Computed values

We ran DFT-r2SCAN on AgO₃P in Pnma and found that its dE_g/dP is -122 meV/GPa, its computed V(dE_g/dV) is 1.48 eV, its computed rate of change of the minimum vertical gap with the natural logarithm of volume is 1.48 eV and its bulk modulus of elasticity is 12.1 GPa.

When B₂H₈Sr in Pbcn is calculated with DFT-r2SCAN, the dE_g/dP is -49.3 meV/GPa, the computed V(dE_g/dV) is 1.16 eV, the computed rate of change of the minimum vertical gap with the natural logarithm of volume is 1.14 eV and the bulk modulus of elasticity is 23.5 GPa.

When beta-NaO₅PV is calculated with r2SCAN+U, the dE_g/dP is -34.3 meV/GPa, the computed V(dE_g/dV) is 3.17 eV, the computed rate of change of the minimum vertical gap with the natural logarithm of volume is 3.01 eV, the volume dependence of the magnetic moment, ∂ln m/∂ln V is 0.23 and the bulk modulus of elasticity is 92.4 GPa.

When epsilon-MoO₃ is calculated with r2SCAN+rVV10, the dE_g/dP is -16.7 meV/GPa, the computed V(dE_g/dV) is 0.69 eV, the computed rate of change of the minimum vertical gap with the natural logarithm of volume is 1.29 eV and the bulk modulus of elasticity is 41.3 GPa.

When pyrite-type MgTe₂ in Pa3̄ is calculated with r2SCAN+rVV10, the dE_g/dP is -50.3 meV/GPa, the computed V(dE_g/dV) is 2.19 eV, the computed rate of change of the minimum vertical gap with the natural logarithm of volume is 2.06 eV and the bulk modulus of elasticity is 43.6 GPa.

When EuIBr in Pnma is calculated with r2SCAN+rVV10, the dE_g/dP is -95.7 meV/GPa, the computed V(dE_g/dV) is 3.32 eV, the computed rate of change of the minimum vertical gap with the natural logarithm of volume is 3.27 eV, the volume dependence of the magnetic moment, ∂ln m/∂ln V is 0.00 and the bulk modulus of elasticity is 34.7 GPa.

When HNa₄O₅V in Pnma is calculated with DFT-r2SCAN, the dE_g/dP is 3.6 meV/GPa, the computed V(dE_g/dV) is -0.18 eV, the computed rate of change of the minimum vertical gap with the natural logarithm of volume is 0.05 eV and the bulk modulus of elasticity is 50.5 GPa.

When CaO₈P₂Pd in P3̄ is calculated with DFT-r2SCAN, the dE_g/dP is 19.1 meV/GPa, the computed V(dE_g/dV) is -1.38 eV, the computed rate of change of the minimum vertical gap with the natural logarithm of volume is -1.84 eV and the bulk modulus of elasticity is 72.2 GPa.

When AgB₂Ba₂O₆ in C2/m is calculated with DFT-r2SCAN, the dE_g/dP is 16.2 meV/GPa, the computed V(dE_g/dV) is -0.95 eV, the computed rate of change of the minimum vertical gap with the natural logarithm of volume is -0.75 eV, the volume dependence of the magnetic moment, ∂ln m/∂ln V is -0.52 and the bulk modulus of elasticity is 58.3 GPa.

When RbMgPO₄·6H₂O in Pmn2₁ is calculated with r2SCAN+rVV10, the dE_g/dP is 150 meV/GPa, the computed V(dE_g/dV) is -6.69 eV, the computed rate of change of the minimum vertical gap with the natural logarithm of volume is -7.58 eV and the bulk modulus of elasticity is 44.7 GPa.

When O₆OsPbTl₂ in R3̄ is calculated with DFT-r2SCAN, the dE_g/dP is -85.9 meV/GPa, the computed V(dE_g/dV) is 5.42 eV, the computed rate of change of the minimum vertical gap with the natural logarithm of volume is 4.41 eV and the bulk modulus of elasticity is 63.1 GPa.

We ran r2SCAN+rVV10 on AsBO₃ in P1̄ and found that its dE_g/dP is -89.8 meV/GPa, its computed V(dE_g/dV) is 2.07 eV and its bulk modulus of elasticity is 23.0 GPa.

When Ge3Sb2O9 in P63/m is calculated with r2SCAN+rVV10, the dE_g/dP is -27.6 meV/GPa, the computed V(dE_g/dV) is 1.21 eV, the computed rate of change of the minimum vertical gap with the natural logarithm of volume is 0.84 eV and the bulk modulus of elasticity is 43.7 GPa.

We ran r2SCAN+rVV10 on Cu₂MoO₇Se in P2₁/c and found that its dE_g/dP is -31.0 meV/GPa, its computed V(dE_g/dV) is 1.68 eV, its computed rate of change of the minimum vertical gap with the natural logarithm of volume is 1.56 eV, its volume dependence of the magnetic moment, ∂ln m/∂ln V is 0.05 and its bulk modulus of elasticity is 54.1 GPa.

When Br₂CeS₂ in C2/m is calculated with r2SCAN+rVV10, the dE_g/dP is 12.3 meV/GPa, the computed V(dE_g/dV) is -0.17 eV, the computed rate of change of the minimum vertical gap with the natural logarithm of volume is -0.19 eV and the bulk modulus of elasticity is 13.7 GPa.

When C₆FLi₃N₆O₆Sr₂ in P6₃/m is calculated with DFT-r2SCAN, the dE_g/dP is -34.3 meV/GPa, the computed V(dE_g/dV) is 2.36 eV, the computed rate of change of the minimum vertical gap with the natural logarithm of volume is 2.36 eV and the bulk modulus of elasticity is 68.9 GPa.

When GeS₄Te₄V₄ in F4̄3m is calculated with DFT-r2SCAN, the dE_g/dP is -9.6 meV/GPa, the computed V(dE_g/dV) is 0.39 eV, the computed rate of change of the minimum vertical gap with the natural logarithm of volume is -0.63 eV, the volume dependence of the magnetic moment, ∂ln m/∂ln V is 1.24 and the bulk modulus of elasticity is 40.2 GPa.

When La₅LiN₁₀OSi₄ in P1 is calculated with DFT-r2SCAN, the dE_g/dP is -2.8 meV/GPa, the computed V(dE_g/dV) is 0.39 eV, the computed rate of change of the minimum vertical gap with the natural logarithm of volume is -0.81 eV and the bulk modulus of elasticity is 141 GPa.

When Cu₂F₈Mg in P2₁/c is calculated with DFT-r2SCAN, the dE_g/dP is -63.4 meV/GPa, the computed V(dE_g/dV) is 2.41 eV, the computed rate of change of the minimum vertical gap with the natural logarithm of volume is 2.37 eV and the bulk modulus of elasticity is 38.1 GPa.

When GeLi₂O₄Rb₂ in P1̄ is calculated with DFT-r2SCAN, the dE_g/dP is 99.8 meV/GPa, the computed V(dE_g/dV) is -4.69 eV, the computed rate of change of the minimum vertical gap with the natural logarithm of volume is -4.58 eV and the bulk modulus of elasticity is 47.0 GPa.

We ran DFT-r2SCAN on ordered ZnW₀.₅Mo₀.₅N₂ in P6̄m2 and found that its dE_g/dP is 12.7 meV/GPa, its computed V(dE_g/dV) is -3.59 eV, its computed rate of change of the minimum vertical gap with the natural logarithm of volume is -3.69 eV and its bulk modulus of elasticity is 282 GPa.

We ran DFT-r2SCAN on Li₂O₃Re in R3̄c and found that its dE_g/dP is -9.2 meV/GPa, its computed V(dE_g/dV) is 1.58 eV, its computed rate of change of the minimum vertical gap with the natural logarithm of volume is 1.64 eV, its volume dependence of the magnetic moment, ∂ln m/∂ln V is 0.41 and its bulk modulus of elasticity is 172 GPa.

We ran r2SCAN+rVV10 on C₃H₁₁ClNOP in P1̄ and found that its dE_g/dP is 192 meV/GPa, its computed V(dE_g/dV) is -2.80 eV, its computed rate of change of the minimum vertical gap with the natural logarithm of volume is -3.38 eV and its bulk modulus of elasticity is 14.6 GPa.

When Ba₂SrTe₃ in Immm is calculated with r2SCAN+rVV10, the dE_g/dP is -63.3 meV/GPa, the computed V(dE_g/dV) is 2.13 eV, the computed rate of change of the minimum vertical gap with the natural logarithm of volume is 1.68 eV and the bulk modulus of elasticity is 33.6 GPa.